Calculations on ScNi$_{4}$Ga$_{8}$ in I4/mmm with r²SCAN yield a mean Bader basin volume (Sc) of 11.6 Å³, a mean Bader basin volume (Ni) of 12.9 Å³ and a mean Bader basin volume (Ga) of 14.6 Å³.
With r2SCAN+U, we obtain for MgCoSnO$_{4}$ in Imma a mean Bader basin volume (Mg) of 5.5 Å³, a mean Bader basin volume (Co) of 9.2 Å³, a mean Bader basin volume (Sn) of 9.7 Å³ and a mean Bader basin volume (O) of 14.3 Å³.
Calculations on RbLuGeS$_{3}$ in P2$_{1}$/m with r2SCAN+rVV10 yield a mean Bader basin volume (Rb) of 27.5 Å³, a mean Bader basin volume (Lu) of 13.6 Å³, a mean Bader basin volume (Ge) of 17.6 Å³ and a mean Bader basin volume (S) of 31.8 Å³.
Calculations on SrInIrO$_{6}$ in P-31c with r²SCAN yield a mean Bader basin volume (Sr) of 17.8 Å³, a mean Bader basin volume (In) of 12.2 Å³, a mean Bader basin volume (Ir) of 10.2 Å³ and a mean Bader basin volume (O) of 15.3 Å³.
Calculations on BaCuSb$_{2}$Te$_{4}$ in Cmcm with r2SCAN+rVV10 yield a mean Bader basin volume (Ba) of 29.2 Å³, a mean Bader basin volume (Cu) of 16.5 Å³, a mean Bader basin volume (Sb) of 26.5 Å³ and a mean Bader basin volume (Te) of 38.3 Å³.
With r²SCAN, we obtain for Ba2Mg12Si7 in P-6 a mean Bader basin volume (Ba) of 27.6 Å³, a mean Bader basin volume (Mg) of 7.2 Å³ and a mean Bader basin volume (Si) of 45.5 Å³.
With r²SCAN, we obtain for ScMg$_{3}$Zn$_{8}$ in R3m a mean Bader basin volume (Sc) of 12.6 Å³, a mean Bader basin volume (Mg) of 6.7 Å³ and a mean Bader basin volume (Zn) of 20.2 Å³.
With r2SCAN+rVV10, we obtain for Rb$_{2}$Sn$_{2}$SbAs in P3m1 a mean Bader basin volume (Rb) of 30.5 Å³, a mean Bader basin volume (Sn) of 37.4 Å³, a mean Bader basin volume (Sb) of 41.6 Å³ and a mean Bader basin volume (As) of 36.0 Å³.
With r²SCAN, we obtain for NaGaF$_{4}$ in Pbcn a mean Bader basin volume (Na) of 8.3 Å³, a mean Bader basin volume (Ga) of 6.5 Å³ and a mean Bader basin volume (F) of 14.6 Å³.
Calculations on Sr2CaAg6 in P6/mmm with r²SCAN yield a mean Bader basin volume (Sr) of 20.0 Å³, a mean Bader basin volume (Ca) of 15.7 Å³ and a mean Bader basin volume (Ag) of 28.9 Å³.
Calculations on NiGe2 in Cmce with r²SCAN yield a mean Bader basin volume (Ni) of 12.1 Å³ and a mean Bader basin volume (Ge) of 16.2 Å³.
Calculations on Sr$_{2}$AgSn$_{6}$ in Amm2 with r²SCAN yield a mean Bader basin volume (Sr) of 20.7 Å³, a mean Bader basin volume (Ag) of 24.6 Å³ and a mean Bader basin volume (Sn) of 33.2 Å³.
With r²SCAN, we obtain for Ti$_{3}$CuZn$_{2}$ in P4/mmm a mean Bader basin volume (Ti) of 11.9 Å³, a mean Bader basin volume (Cu) of 17.5 Å³ and a mean Bader basin volume (Zn) of 18.4 Å³.
Calculations on Sc$_{6}$CuAs$_{2}$ in P-62m with r²SCAN yield a mean Bader basin volume (Sc) of 13.9 Å³, a mean Bader basin volume (Cu) of 32.4 Å³ and a mean Bader basin volume (As) of 32.5 Å³.
With r²SCAN, we obtain for YCu in Cmcm a mean Bader basin volume (Y) of 17.8 Å³ and a mean Bader basin volume (Cu) of 25.3 Å³.
Calculations on monoclinic SnRhCa2Ge in #12 with r²SCAN yield a mean Bader basin volume (Ca) of 14.8 Å³, a mean Bader basin volume (Rh) of 26.7 Å³, a mean Bader basin volume (Sn) of 27.2 Å³ and a mean Bader basin volume (Ge) of 33.6 Å³.
With r²SCAN, we obtain for Sr$_{2}$CaPt$_{4}$Ga$_{3}$ in P-4m2 a mean Bader basin volume (Sr) of 18.5 Å³, a mean Bader basin volume (Ca) of 12.9 Å³, a mean Bader basin volume (Pt) of 27.9 Å³ and a mean Bader basin volume (Ga) of 16.7 Å³.
Calculations on Al3CrS6 in R3 with r²SCAN yield a mean Bader basin volume (Al) of 4.6 Å³, a mean Bader basin volume (Cr) of 9.6 Å³ and a mean Bader basin volume (S) of 25.6 Å³.
With r²SCAN, we obtain for Zr5VAu2 in P-4m2 a mean Bader basin volume (Zr) of 17.2 Å³, a mean Bader basin volume (V) of 16.7 Å³ and a mean Bader basin volume (Au) of 28.7 Å³.
With r2SCAN+rVV10, we obtain for KAgCmTe$_{3}$ in Cmcm a mean Bader basin volume (K) of 21.8 Å³, a mean Bader basin volume (Ag) of 22.6 Å³, a mean Bader basin volume (Cm) of 21.4 Å³ and a mean Bader basin volume (Te) of 42.8 Å³.
With r²SCAN, we obtain for Cu$_{2}$AsS$_{3}$ in Cc a mean Bader basin volume (Cu) of 13.3 Å³, a mean Bader basin volume (As) of 17.9 Å³ and a mean Bader basin volume (S) of 22.6 Å³.
With r2SCAN+rVV10, we obtain for BaSr$_{2}$GaO in P4/mmm a mean Bader basin volume (Ba) of 29.1 Å³, a mean Bader basin volume (Sr) of 21.7 Å³, a mean Bader basin volume (Ga) of 52.1 Å³ and a mean Bader basin volume (O) of 16.4 Å³.
Calculations on Ti4Zn5Al2 in P2/m with r²SCAN yield a mean Bader basin volume (Ti) of 12.4 Å³, a mean Bader basin volume (Zn) of 17.9 Å³ and a mean Bader basin volume (Al) of 16.4 Å³.
Calculations on GdTaSi in P4/nmm with r²SCAN yield a mean Bader basin volume (Gd) of 20.1 Å³, a mean Bader basin volume (Ta) of 17.7 Å³ and a mean Bader basin volume (Si) of 25.3 Å³.